Calculated properties

Calculations on an ordered monolayer of the thiol C11H25NS (R-SH → RS* + ½ H2, R = 11-aminoundecyl) on bare Al(111) (4.84 molecules per nm², 1 per cell) with r2SCAN+rVV10 on rev-vdW-DF2 geometries (remark: this kind of calculation missed its lab check; such changes were mostly too negative; a thicker slab binds a little more weakly) yield a change in work function after coating (Δφ) of -1.43 eV.